Calculated properties

The reaction O(surface) + H2S(g) → S(surface) + H2O(g) on initially bare anatase TiO2(101), after replacing 0.9 O per nm² by S (periodic surface cell, 1.16 nm² in area) was studied in r2SCAN+rVV10 (remark: not checked against measurements), where its mean reaction energy (from zero up to this coverage) equals 0.22 eV. The reaction SiH2Cl2(g) → SiHCl2* + H* (dissociative adsorption) at the two atoms of the upper terrace's last dimer (bare Si and bare Si) on otherwise H-terminated Si(001)-(2×1) with rebonded SB steps (slab model with a 4.73 nm² lateral cell) was studied in RPBE//r2SCAN+rVV10 (remark: r2SCAN+rVV10 missed its lab check on barriers), where its activation barrier (from the adsorbed state) equals 0.11 eV, its transition-state energy (relative to the separated reactants) equals 0.33 eV, its reverse barrier equals 2.10 eV and its overall barrier (largest rise from any state to a later one) equals 0.33 eV. ZnEt2 adsorbed on Ge(100)-(2×1), with one OH and one H on each dimer, and every OH on the same side of the row (associative (non-dissociative) adsorption at 0.78 nm⁻²) was studied in ωB97M-V//r2SCAN+rVV10 (remark: not checked against measurements; at best metastable, as a reacted form is lower in r2SCAN+rVV10), where its adsorption energy (negative if bound) equals -0.78 eV. Within r2SCAN, an O atom (bonded to 2 In and 1 Ga; 2.73 Å from the defect) at an O vacancy (charge +2; the missing O was bonded to 1 In and 2 Ga; nearest metals Ga at 1.6 Å, Ga at 2.1 Å, In at 2.3 Å, In at 3.3 Å and Zn at 3.6 Å) in a-InGaZnO$_{4}$ model prepared by cooling at 270 K/ps (remark: not checked against measurements; a learned potential made the glass; includes a lasting rearrangement of the glass; without the cell's charged background, about 0.2 eV higher per unit of positive charge; with the core hole its sign may differ) is found to have an initial-state O 1s binding-energy shift (relative to its element's mean in the defect-free film) of -0.23 eV and an initial-state O 1s binding-energy shift (relative to the same atom without the defect) of 0.03 eV. the gas-phase reaction WO2I2 + SiH4 → WO2HI + SiH3I was studied in transition-state theory on r2SCAN-D4//PBE0-D3(BJ) (remark: not checked against measurements), where its log10 of the rate per molecule in s⁻¹ under 100 Pa of the co-reactant (200 °C) equals -9.5, its log10 of the rate per molecule in s⁻¹ under 100 Pa of the co-reactant (300 °C) equals -7.3 and its log10 of the rate per molecule in s⁻¹ under 100 Pa of the co-reactant (400 °C) equals -5.8. wurtzite AlN with Zn on 8.33% of the cation sites and Zr on 8.33% of the cation sites ((0001) film at 0% biaxial strain, one quasi-random Al40Zn4Zr4N48 cell) was studied in r2SCAN (remark: not checked against measurements), where its longitudinal sound speed along c at open circuit equals 9.64 km/s. one Rh atom on free-standing monolayer 1T-PtS2 with one S vacancy in the upper face was studied in HSE06+rVV10 on r2SCAN+rVV10 geometries (remark: not checked against measurements), where its barrier to pass through the sheet from where it lands (from above) equals 3.12 eV and its barrier to pass through the sheet from where it lands (from below) equals 1.93 eV. vacancy-compensated Sc-doped Pca2₁ Hf$_{0.5}$Zr$_{0.5}$O$_{2}$, Sc on 6.25% of cation sites and vacancies on 1.56% of O sites ((001) film, -2% biaxial strain, Hf$_{15}$Zr$_{15}$Sc$_{2}$O$_{63}$ SQS cell, homogeneous polarization switching via the tetragonal phase) was studied in r2SCAN+rVV10, where its volume per cation site (at the transition state) equals 32.55 Å³ and its calculated band gap (at the transition state) equals 4.35 eV. The Cl$_{\mathrm{i}}$ defect in Al$_{2}$Au (Fm$\bar{3}$m) (p(Cl$_{2}$) = 1 bar, compound formation neglected) was studied in r2SCAN (remark: not checked against measurements), where its log10 of the solubility in Cl atoms per host atom (100 °C) equals -33.9, its log10 of the solubility in Cl atoms per host atom (400 °C) equals -20.2 and its log10 of the solubility in Cl atoms per host atom (800 °C) equals -13.8. An ordered monolayer of the thiol C12H10S (R-SH → RS* + H*, R = biphenyl-4-yl, H* on a surface anion) on pristine (001) facet of monoclinic-phase HfO$_{2}$ (Γ = 3.79 molecules nm⁻², 2/cell) was studied in rev-vdW-DF2 (remark: this kind of calculation missed its lab check; such tilts were far too large), where its mean tilt of the tails from the surface normal equals 40.5 degrees. Within r2SCAN+rVV10, the reaction RuO4 → RuO4* (in which the surface's Si-N bond parts) at a full inhibitor layer of acetic acid (bound by AcOH + NH2* → C2H3O2* + NH3; 4.3 per nm²), less one molecule per cell, on a-Si$_{3}$N$_{4}$ slab terminated by NH$_{2}$ (4.3 nm⁻²) and NH (4.3 nm⁻²) (1.16 nm² of surface per supercell) (remark: not checked against measurements; from a constrained structure, not a true saddle; its edge-sharing tetrahedra may be unusually reactive; one patch of a glass that a learned potential made; other bonds change too; the slab has a lower form; the true top may be higher) is found to have a transition-state energy (relative to the separated reactants) of 1.00 eV, an activation barrier (from the adsorbed state) of 1.69 eV and a shift of the transition-state energy by the inhibitor (inhibited less uninhibited surface, each at its best site) of 0.60 eV. An O atom (neighbours Ga at 1.84 Å (which has 3 O), Zn at 1.90 Å (4 O), In at 2.14 Å (5 O); 2.23 Å from the defect) at an O vacancy holding two H (charge 0; as two H on metals; the missing O was bonded to 2 In and 2 Ga; nearest metals Ga at 1.7 Å, Ga at 2.2 Å, In at 2.4 Å, In at 2.4 Å and Zn at 3.6 Å) in amorphous In-Ga-Zn oxide (In:Ga:Zn = 4:2:3) was studied in r2SCAN (remark: not checked against measurements; a learned potential made the glass; with the core hole its sign may differ), where its initial-state O 1s binding-energy shift (relative to its element's mean in the defect-free film) equals -0.04 eV and its initial-state O 1s binding-energy shift (relative to the same atom without the defect) equals 0.37 eV. the gas-phase reaction BH2OCH(CH2N(CH3)2)(CH3) → CH3N(CH3)CH2CHCH2 + BH2OH was studied in optB88-vdW//PBE0-D3(BJ) (remark: not checked against measurements), where its reaction enthalpy at 298 K equals 106.1 kJ/mol. Within HSE06 on r2SCAN+rVV10 geometries, a free-standing (010) film of 6 cation layers cut from monoclinic (P21/c) ZrO2 (with 1 × (O replaced by NH) on each face per 27 Å² cell) (remark: not checked against measurements; sensitive to the arrangement of H; the k-mesh can miss a band edge) is found to have an electron affinity (from the bulk band edge, mean of both faces) of 2.50 eV. Within r2SCAN on HSE06 geometries, the Ca$_{\mathrm{In}}$ defect in bixbyite In$_{2}$O$_{3}$ (Ia$\bar{3}$) (charge +1, spin 1, on the In site with 6 O at a mean 2.18 Å, about Ci symmetry, nucleus: In with 5 O at 2.08 to 2.21 Å, 2.55 Å from the atom with the most spin, mean of 2 alike) (remark: a lower, rearranged state exists; the isotropic part lacks core polarization) is found to have an isotropic ¹¹⁵In hyperfine coupling a of -97.0 MHz and an axial ¹¹⁵In hyperfine coupling b (A∥ = a + 2b) of -1.19 MHz. Within rev-vdW-DF2, F adatom on Mo(110) precovered with 14.3 Si atoms per nm² (slab area 1.12 × 10⁻¹⁴ cm² per cell) is found to have a net Bader charge on the adsorbate of -0.88 e, a work function change on adsorption of 0.03 eV and a highest harmonic wavenumber of the adsorbate of 607 cm-1. H2O adsorbed on a full inhibitor layer of butylphosphonic acid (bound by BuPO3H2 + OH* → PC4H10O3* + H2O; 3.4 per nm²) on non-crystalline SiO$_{2}$ with 4.1 surface OH groups per square nanometer (1.45 nm² of surface per supercell) was studied in HSE06-D3(BJ)//r2SCAN+rVV10 (remark: r2SCAN+rVV10 missed its lab check on layers' densities and losses; one patch of a glass that a learned potential made; the slab has a lower form), where its molecular adsorption energy (negative if bound) equals -0.84 eV. Within rev-vdW-DF2, HCO/C49-TiSi$_{2}$(021) (Si-terminated, a < c < b) is found to have a net Bader charge on the adsorbate of -0.92 e, a work function change on adsorption (one adsorbate per 1.36 nm²) of -0.19 eV and a highest harmonic wavenumber of the adsorbate of 2900 cm-1. The V$_{\mathrm{As}}$ defect in ZB GaAs (lowest formation energy configuration for each q) was studied in DD-r2SCAN, where its transition level above valence band (+1/-1) equals 0.76 eV, its pressure coefficient of the transition level's height above the valence band (+1/-1) equals -56 meV/GPa and its pressure coefficient of the transition level's depth below the conduction band (+1/-1) equals 170 meV/GPa. The surface step with line direction [1$\bar{1}$0] on the (110) plane of Ta (Im$\bar{3}$m) (unreconstructed, monatomic step, from vicinal (5 5 $\bar{2}$), terrace width 8.2 Å) was studied in RPBE on rescaled PBEsol geometries (remark: such dipoles came out smaller than the few measured ones), where its step dipole moment per period (positive if it lowers the work function) equals 0.592 D. Within ωB97M-V//ωB97X-D3(BJ), gaseous GeEt3 (name: triethylgermanium) is found to have a Ge 4p share of the extra electron's orbital in the relaxed anion of 57 %, a Ge 4s share of the extra electron's orbital in the relaxed anion of 18 %, a C 2p share of the extra electron's orbital in the relaxed anion of 12 %, a H 1s share of the extra electron's orbital in the relaxed anion of 8 % and a root-mean-square radius of the extra electron's orbital in the relaxed anion of 2.0 Å. Within transition-state theory on r2SCAN-D4//PBE0-D3(BJ), the gas-phase reaction RhCp(C2H4)2 + H2 → RhH(C2H4)2 + CpH (remark: not checked against measurements; the saddle lies below the separated products; oxidative addition wasn't searched) is found to have a log10 of the rate per molecule in s⁻¹ under 100 Pa of the co-reactant (200 °C) of -12.4, a log10 of the rate per molecule in s⁻¹ under 100 Pa of the co-reactant (300 °C) of -9.6 and a log10 of the rate per molecule in s⁻¹ under 100 Pa of the co-reactant (400 °C) of -7.6. Within r2SCAN+rVV10//rev-vdW-DF2, NO adsorbed on IrSi(011) with Si termination (axes b < a < c) (slab area 1.57 × 10⁻¹⁴ cm² per cell) (remark: not checked against measurements; the surface itself rearranges; lies above a mixture of thinner and denser layers in rev-vdW-DF2; may be too high, as it was run without spin) is found to have a mean adsorption energy per adsorbate (negative if bound) (8.9 per nm²) of -1.40 eV and a mean adsorption energy per adsorbate (negative if bound) (9.5 per nm²) of -1.32 eV. The reaction Al(NMe2)2* + F* → AlF(NMe2)2(g) at the added Al atom (originally bonded to 5 F) on α-AlF$_{3}$(01$\bar{1}$2) with a single AlF$_{3}$ ad-unit (periodic surface cell, 1.92 nm² in area) was studied in ωB97M-V//r2SCAN+rVV10 (remark: not checked against measurements), where its desorption energy of the etch product equals 4.25 eV.